First-principles data

According to mBEEF, the (10-10) surface of SnPd2Y in P63/mmc (7.8 Å slab) (remark: doubtful: it includes the strain energy of another functional's geometry) has a surface energy of 1.46 J m⁻².
According to PBEsol, the (10-10) surface of In2La6Sb in P-62m (7.5 Å slab) has a surface energy of 0.96 J m⁻².
At the r2SCAN level, the (11-20) surface of Al2TaTi3C2 in P3m1 (4.6 Å slab) shows a surface energy of 2.69 J m⁻².
At the r2SCAN level, the (001) surface of Hf2V2C3 in C2/m (14.9 Å film) (remark: doubtful: it includes the strain energy of another functional's geometry) shows a surface energy of 2.30 J m⁻².
At the HSE06 level, the (11-20) surface of AlGaInAs3 in P3m1 (6.2 Å slab) shows a surface energy of 0.67 J m⁻².
According to BEEF-vdW, the (100) surface of InGa4AsSb4 in Imm2 (4.3 Å film) (remark: doubtful: it includes the strain energy of another functional's geometry) has a surface energy of 0.38 J m⁻².
At the PET-OMat-S (machine-learned potential) level, the (101) surface of SnPt4Sc5 in P4/mmm (12.8 Å slab) shows a surface energy of 1.36 J m⁻².
At the r2SCAN level, the (100) surface of Al4InPSb4 in I-4 (4.8 Å slab) shows a surface energy of 0.98 J m⁻².